With PBEsol ΔSCF on r2SCAN+rVV10 geometries, we obtain for a surface W atom (bonded to H and 10 W, and to C of the adsorbate; level with the adsorbate-free surface's top heavy atom) beside intact adsorbed Pt(MeCp)Me3 on bare W(110) surface (coverage 0.88 × 10¹⁴ cm⁻²) (remark: its lab check passed, but had no case like this; partly dissociated, with a bond stretched by over 18%; at best metastable, as a reacted form is lower) a W 4f7/2 core-level binding energy relative to E_F (calibrated against one experimental peak) of 31.18 eV and a tungsten 4f7/2 core-electron binding energy shift (ΔCEBE) from the same level in the substrate of -0.21 eV.
Calculations on AlI3 on the (001) face of Al/Cu-terminated η2-CuAl in the b < c < a setting with rev-vdW-DF2 (remark: this method missed its lab check on binding energies) yield a free energy of adsorption with harmonic vibrational contributions at 200 °C and 10 Pa of -1.16 eV, a free energy of adsorption with harmonic vibrational contributions at 300 °C and 10 Pa of -0.90 eV and a free energy of adsorption with harmonic vibrational contributions at 400 °C and 10 Pa of -0.63 eV.
Calculations on the reaction of SiH2Cl2 with CH3C(O)OH to form SiHCl2OC(CH3)(O) and H2 in the gas phase with transition-state theory with Eckart tunneling on ωB97M-V//ωB97X-D3(BJ) (remark: this method missed its lab check on rates) yield a log10 k_HPL at 100 °C (k in cm³/molecule/s) of -25.7, a log10 k_HPL at 200 °C (k in cm³/molecule/s) of -23.6, a log10 k_HPL at 300 °C (k in cm³/molecule/s) of -22.1 and a log10 k_HPL at 400 °C (k in cm³/molecule/s) of -21.1.
Calculations on an O atom (in CH2O; bonded to C, and to Si of the surface) of reacted HCHO (inserted into a surface Si-Si bond) on Cl–Si(100)(2×1) with one Si–Cl bond per dimer atom (coverage 0.85 × 10¹⁴ cm⁻²) with r2SCAN ΔSCF on r2SCAN+rVV10 geometries (remark: other products may be lower) yield an O 1s core-level binding energy (CLBE, from the surface's pre-adsorption vacuum level, aligned to one measured peak) of 537.36 eV.
Calculations on O out-diffusion at the stepped Rh(211) surface (surface coverage of 9.9 O atoms per nm², 7 per supercell, most weakly adsorbed atom going from its most favorable site no deeper than 2.15 Å to its most favorable surface site, the rest left on the surface) with rev-vdW-DF2 (remark: not checked against measurements; metastable, as a structure with another adatom moved lies lower; the saddle leads to a state with another adatom moved) yield an overall barrier height excluding zero-point energy of 0.00 eV.
With rev-vdW-DF2, we obtain for one Zr_Si substitutional defect in the outermost atomic plane of the MnP-structured RhSi(011) surface with Si termination (b < a < c setting) (remark: this method missed its lab check on pure metals; reference state: a whole plane shifted sideways, so it may depend on the slab's size) a segregation energy relative to the equivalent site 4.2 Å below the surface (negative if this site is favored) of -0.95 eV.
With RPBE//rev-vdW-DF2, we obtain for the step CH3OH* → CH2OH* + H* on TMM-precovered Ru(10-15) (2.2 TMM/nm²) (1.35 nm² cell, tmm: trimethylenemethane) (remark: the layer has a lower arrangement that the search missed; the barrier may be far too high, as the path may not begin at the reactant's lowest pose; counts from the reactant's rearranged layer; the top may be too high, as its layer is in a higher form than the reactant's; the search may have missed a lower arrangement of the layer) a ΔE_TS relative to the clean surface (gas-phase reference for both) of 0.26 eV.
With rev-vdW-DF2, we obtain for the band of the symmetric Cu-N stretch of N bonded to two C and two Cu (mixed with the motion of the slab's own bonds; one mode per cell) at the reacting site after the step SiMe3(NMe2) → SiMe3* + NMe2* on pristine Cu(110) (1.1 nm² surface cell) (remark: such values missed their lab check in r2SCAN+rVV10; the product may have lower forms) a vibrational frequency in the harmonic approximation of 296 cm^-1.
With PBE0-D3(BJ)/SMD//B3LYP-D4, we obtain for Ge-Ge bond oxidation by aqueous peracetic acid (Ge cluster model GeH2(GeH3)-GeH3) (extra explicit H2O: 3, etchant: 1 mol/L, mechanism: one-step oxidation) (remark: this method missed its lab check) a transition-state Gibbs free energy relative to separated reactants, formation of 2 Ge-O bonds with Ge-Ge and O-O cleavage and H transfer at 25 °C of 124.6 kJ mol⁻¹.
Calculations on an interstitial H atom neighboring a C-for-N substitution in h-boron nitride (at the measured lattice, charge -1, spin 1/2, about C3v symmetry, nucleus: N with 3 B at 1.44 to 1.45 Å, 5.16 Å from the atom with the most spin, mean of 3 alike) with r2SCAN on HSE06 geometries (remark: this charge is never the stable one) yield a ¹⁴N quadrupole coupling constant e²qQ/h of -0.05 MHz and a ∫(ρ↑ − ρ↓) dV over the atom's Voronoi cell of 0.004 electrons.
With HSE06, we obtain for interstitial H in the near-interface region of the HfO2/GaN(0001) system (amorphous HfO2 side of interface 2, 4.6 Å in, GaN N face (000-1), bonds to 1 O when q = +1, to 3 Hf when q = -1) (remark: one site in one model; the H stays a proton, with its electrons on the stack's own atoms) a spin-only total magnetic moment of the supercell, charge state 0 of 1 Bohr magnetons, a shortest bond length of the H atom, to O, charge state 0 of 0.973 angstrom, a q_IAO(H), charge state 0 of 0.37 e and a peak single-atom spin from Hirshfeld population analysis, on Hf, in the 0 charge state of 0.26 Bohr magnetons.
Calculations on gas-phase ligand exchange between SiH2ClCH3 and AlH3 to form SiH3Cl and AlH2(CH3) with transition-state theory with Eckart tunneling on r2SCAN-D4//ωB97X-D3(BJ) (remark: not checked against measurements) yield a log10 k_HPL at 100 °C (k in cm³/molecule/s) of -23.3, a log10 k_HPL at 200 °C (k in cm³/molecule/s) of -21.3, a log10 k_HPL at 300 °C (k in cm³/molecule/s) of -20.0 and a log10 k_HPL at 400 °C (k in cm³/molecule/s) of -19.0.